First-principles data

compound & system & method & remark & apparent barrier (transition state vs. separated reactants) [eV] & activation barrier relative to the adsorbed state [eV] & reaction energy with the products still adsorbed, referenced to the separated reactants [eV] & overall energy change of reaction from isolated reactants to isolated products [eV] \\
\hline
amorphous SiO2 with 4.1 OH per nm² & reaction O-H* + AlMe2(OiPr) → O-AlMe2* + iPrOH (AlMe2(OiPr) = isopropoxodimethylaluminium) at a full inhibitor layer of acetic acid (bound by AcOH + OH* → C2H3O2* + H2O; 3.4 per nm²), 1.45 nm² cell & r2SCAN+rVV10 & not checked against measurements; one patch of a glass that a learned potential made; the slab has a lower form & -0.59 & 0.88 & -1.23 & -0.70 \\